When the recoil ejection of Ga(OH) from the surface of GaN(0001) with every top Ga capped, three quarters by OH and one quarter by H₂O (kick along the outward normal to the group Ga(OH) as a whole, which has 3 Ga-N bonds to the surface and whose Ga lies 2.34 Å below the highest atom, 1.05 nm² cell at 0 K, one trajectory after a recoil of 11.01 eV) is calculated with r²SCAN molecular dynamics, the displacement of the most displaced slab atom as the departing Ga(OH) clears the surface is 0.79 Å.
We ran r²SCAN molecular dynamics on the recoil ejection of AlCl from the surface of (100) surface of aluminum, initially bare, with 12.6 chlorine atoms added per square nanometer (kick along the outward normal to the group fragment of 1 Al and 1 Cl as a whole with ligands that it shared with its neighbours, which has 4 Al-Al and 1 Cl-Al bonds to the surface and whose Al lies 3.74 Å below the highest atom, 1.27 nm² cell at 0 K, one trajectory after a recoil of 5.922 eV) and found that its largest displacement in the slab (as the fragment of 1 Al and 1 Cl comes clear) is 1.97 Å.
When the recoil ejection of H2O from the surface of reconstructed amorphous Al₂O₃ with OH (kick along the outward normal to the group H2O as a whole, which has 1 O-Al bond to the surface and whose O lies 1.98 Å below the highest atom, 1.11 nm² cell at 0 K, one trajectory after a recoil of 1.923 eV) is calculated with r²SCAN molecular dynamics (remark: may be off, as the trajectory didn't conserve energy well; a learned potential made the glass), the displacement of the most displaced slab atom as the departing H₂O clears the surface is 1.24 Å.